With r2SCAN, we obtain for Y4MgRuCu2 [R-3m] a ΔH_f of -0.2 eV/atom.
With r2SCAN, we obtain for SrCu8As4 [I4/m] a Re ε_r at 633 nm wavelength of 7.4 and an ε″(633 nm) of 14.